Relaxed structures from a DFT study of Al on Ti's site next to N on O's site in TiO2 (I41/amd)

They can include metastable forms, forms that only their symmetry keeps from distorting, and reference structures, such as a clean host or a free molecule. Many lattices were held, and may come from another functional. Learned potentials proposed many of the starting structures, and made any amorphous part.

A supercell with the defect (1 Al, 1 N, 47 O and 23 Ti atoms, charge +4), relaxed in r2SCAN:
72
Lattice="0 0 -9.5809 7.5551 -7.5551 0 -9.4438 -1.8888 4.7904" pbc="T T T"
Ti 3.773 -4.606 -8.35
Al 0.161 -0.673 -8.336
O 1.902 -4.672 -7.941
O -0.111 -0.938 -6.558
O -3.666 -0.867 -6.489
O 3.797 -4.636 -6.368
O 0.02 -4.711 -6.344
Ti -1.856 -4.728 -5.961
Ti 1.91 -4.729 -5.966
Ti 1.871 -8.496 -5.934
Ti -1.857 -0.905 -5.819
O 1.906 -6.609 -5.567
O -5.621 -2.807 -5.583
O -1.89 -2.829 -5.583
O 1.855 -2.834 -5.583
O -1.887 -6.636 -5.548
O 5.7 -6.554 -5.548
O 1.875 -8.49 -3.994
O -5.653 -4.696 -4.024
O -1.86 -4.722 -3.982
O 1.982 -4.717 -3.974
O -1.849 -0.934 -3.983
O -1.956 -8.437 -3.947
Ti 1.878 -6.582 -3.568
Ti -1.844 -2.89 -3.607
Ti -5.745 -2.809 -3.614
Ti 1.999 -2.848 -3.59
Ti -1.895 -6.58 -3.53
Ti 5.644 -6.625 -3.517
O 0.01 -6.627 -3.156
O -7.576 -2.904 -3.211
O -3.789 -2.835 -3.225
O 0.034 -2.833 -3.223
O 3.778 -6.668 -3.126
O -3.771 -6.556 -3.122
O -1.886 -2.761 -1.657
O 1.955 -2.842 -1.659
O 1.875 -6.556 -1.562
O -5.717 -2.84 -1.628
O 5.67 -6.719 -1.545
O -1.867 -6.47 -1.549
Ti -3.793 -2.817 -1.398
Ti 0.045 -2.745 -1.34
Ti -0.002 -6.765 -1.206
Ti -3.782 -6.588 -1.191
Ti 3.762 -6.554 -1.188
Ti -7.581 -2.918 -1.238
O -0.094 -8.529 -0.835
O 3.825 -4.72 -0.795
O -3.873 -1.042 -0.666
O -3.763 -4.581 -0.643
O 0.104 -1.096 -0.524
O 0.003 -4.36 -0.435
O 0.102 -6.707 0.776
O -3.844 -6.642 0.85
O 3.777 -6.54 0.833
O -7.608 -2.843 0.758
N -1.928 -2.436 1.116
Ti -0.102 -8.617 1.246
Ti 3.541 -8.269 1.215
O -3.148 -2.746 1.154
O -1.807 -1.176 1.201
Ti 0.033 -4.994 1.282
Ti -3.717 -4.899 1.253
O 1.836 -8.59 1.618
O -5.587 -4.56 1.574
O -1.911 -8.486 1.666
O -1.845 -4.949 1.668
O -0.005 -8.544 3.213
O -3.746 -4.715 3.209
Ti -5.619 -4.69 3.58
Ti -1.904 -8.457 3.682

A supercell with the defect (1 Al, 1 N, 47 O and 23 Ti atoms, charge +4), relaxed in PBEsol:
72
Lattice="0 0 -9.5809 7.5551 -7.5551 0 -9.4438 -1.8888 4.7904" pbc="T T T"
Ti 3.775 -4.605 -8.348
Al 0.155 -0.663 -8.337
O 1.91 -4.711 -7.938
O -0.113 -0.934 -6.551
O -3.666 -0.869 -6.494
O 3.799 -4.622 -6.366
O 0.022 -4.695 -6.35
Ti -1.855 -4.719 -5.965
Ti 1.912 -4.74 -5.968
Ti 1.881 -8.5 -5.942
Ti -1.858 -0.898 -5.814
O -1.883 -6.624 -5.554
O 1.904 -6.61 -5.566
O 5.689 -6.549 -5.553
O -5.629 -2.807 -5.59
O -1.893 -2.823 -5.583
O 1.849 -2.842 -5.583
O 1.89 -8.491 -4.001
O -1.963 -8.42 -3.955
O -5.657 -4.697 -4.029
O -1.851 -4.717 -3.985
O 1.978 -4.722 -3.974
O -1.85 -0.928 -3.98
Ti 1.874 -6.582 -3.569
Ti -1.841 -2.886 -3.612
Ti 1.998 -2.85 -3.591
Ti -5.744 -2.807 -3.62
Ti -1.896 -6.571 -3.531
Ti 5.64 -6.62 -3.516
O 0.01 -6.641 -3.165
O -7.573 -2.904 -3.214
O -3.788 -2.842 -3.235
O 0.034 -2.824 -3.232
O 3.777 -6.665 -3.128
O -3.77 -6.547 -3.122
O 1.951 -2.826 -1.663
O -1.886 -2.75 -1.661
O 5.669 -6.698 -1.551
O 1.873 -6.561 -1.564
O -1.863 -6.466 -1.553
O -5.715 -2.846 -1.635
Ti -3.791 -2.816 -1.409
Ti 0.043 -2.71 -1.347
Ti -0.004 -6.802 -1.218
Ti -3.779 -6.582 -1.191
Ti 3.76 -6.552 -1.192
Ti -7.576 -2.935 -1.241
O -0.096 -8.55 -0.846
O 3.814 -4.717 -0.798
O -3.872 -1.043 -0.671
O -3.761 -4.574 -0.641
O 0.102 -1.06 -0.542
O 0.009 -4.281 -0.389
O 0.083 -6.707 0.749
O -3.827 -6.642 0.844
O 3.801 -6.537 0.824
O -7.587 -2.845 0.754
N -1.93 -2.443 1.127
Ti -0.1 -8.616 1.247
Ti 3.545 -8.264 1.208
O -3.156 -2.748 1.157
O -1.811 -1.175 1.195
Ti 0.032 -4.992 1.282
Ti -3.714 -4.896 1.253
O 1.835 -8.567 1.612
O -5.589 -4.585 1.574
O -1.909 -8.496 1.661
O -1.846 -4.954 1.67
O -0.001 -8.532 3.204
O -3.747 -4.699 3.208
Ti -5.622 -4.696 3.576
Ti -1.902 -8.443 3.673

A supercell with the defect (1 Al, 1 N, 47 O and 23 Ti atoms, charge +4), relaxed in RPBE:
72
Lattice="0 0 -9.5809 7.5551 -7.5551 0 -9.4438 -1.8888 4.7904" pbc="T T T"
Ti 3.762 -4.607 -8.353
Al 0.163 -0.711 -8.35
O 1.886 -4.57 -7.959
O -0.111 -0.939 -6.555
O -3.666 -0.863 -6.47
O 3.787 -4.638 -6.368
O 0.013 -4.703 -6.33
Ti -1.861 -4.741 -5.959
Ti 1.908 -4.711 -5.964
Ti 1.86 -8.495 -5.929
Ti -1.852 -0.907 -5.805
O 1.9 -6.603 -5.583
O -5.628 -2.809 -5.582
O -1.895 -2.835 -5.589
O 1.854 -2.821 -5.579
O -1.898 -6.648 -5.546
O 5.707 -6.556 -5.549
O 1.827 -8.487 -3.979
O -5.594 -4.697 -4.014
O -1.895 -4.732 -3.971
O 2.027 -4.713 -3.967
O -1.807 -0.939 -3.962
O -1.919 -8.457 -3.934
Ti 1.878 -6.578 -3.566
Ti -1.852 -2.901 -3.607
Ti -5.76 -2.81 -3.61
Ti 2.014 -2.841 -3.587
Ti -1.9 -6.598 -3.523
Ti 5.64 -6.628 -3.506
O -7.582 -2.987 -3.217
O 0.035 -2.871 -3.23
O -3.794 -2.802 -3.238
O 3.773 -6.724 -3.127
O -3.774 -6.606 -3.129
O 0.008 -6.579 -3.147
O 1.878 -6.537 -1.552
O 1.96 -2.89 -1.64
O -5.73 -2.811 -1.609
O -1.889 -2.781 -1.643
O 5.673 -6.757 -1.526
O -1.878 -6.448 -1.526
Ti -3.803 -2.812 -1.404
Ti 0.044 -2.79 -1.353
Ti -0.001 -6.685 -1.188
Ti -3.787 -6.592 -1.193
Ti 3.761 -6.573 -1.177
Ti -7.596 -2.889 -1.225
O -0.111 -8.49 -0.828
O 3.85 -4.731 -0.804
O -3.779 -4.583 -0.655
O -3.871 -1.046 -0.664
O -0.016 -4.46 -0.499
O 0.119 -1.127 -0.547
O 0.193 -6.697 0.821
O -7.673 -2.838 0.773
O -3.923 -6.645 0.865
O 3.72 -6.546 0.855
N -1.907 -2.456 1.11
Ti -0.11 -8.605 1.234
Ti 3.532 -8.288 1.231
Ti -3.727 -4.902 1.247
O -3.138 -2.764 1.168
O -1.793 -1.181 1.183
Ti 0.033 -4.983 1.282
O 1.835 -8.67 1.613
O -5.588 -4.484 1.566
O -1.915 -8.418 1.657
O -1.849 -4.998 1.652
O -0.008 -8.546 3.223
O -3.746 -4.715 3.21
Ti -5.614 -4.693 3.588
Ti -1.9 -8.473 3.684
